Computed values

According to HISS, BaRhPO₆ (space group P312) has a CBM effective mass of 2.49 m_0.
At the PBEsol+D3(BJ) level, cadmium mercury telluride (Cd₂Hg₅Te₇) (space group R3m) (remark: doubtful: it includes the strain energy of another functional's geometry) shows a ΔH_f of -0.08 eV atom⁻¹.
According to mBEEF, barium magnesium fluoride (Ba₂MgF₆) (space group P3̄m1) has a direction-averaged hole mass m_h (harmonic mean) of 2.018 m_0.
According to r²SCAN, ordered Sc₀.₆Al₀.₄N (space group R3̄m) (+3% (0001) biaxial strain, out-of-plane dimension fixed) has a strain energy per atom of 31.99 meV/atom and an average in-plane stress (tensile positive) of 15.82 GPa.
According to MACE-MPA-0 (machine-learned potential), the Y-Ir-Cu-Al compound Y₃Ir₂CuAl₃ (space group P6̄2m) (remark: without LO-TO splitting) has a top zone-centre optical mode of 263 cm^-1.
According to HSE12s, barium calcium scandium antimonide (Ba₂CaScSb₂) (space group P4̄m2) has a highest zone-center phonon frequency of the computed cell of 220.6 cm^-1.
According to PET-OMAD-S (machine-learned potential), MgBeGe2P4 (space group I-4) has an atomic volume of 19.5 Å^3/atom.
At the rev-vdW-DF2 level, K₃Rh₃Te₅Se (space group Cm) (remark: doubtful: it includes the strain energy of another functional's geometry) shows a ΔH_f of -0.54 eV atom⁻¹.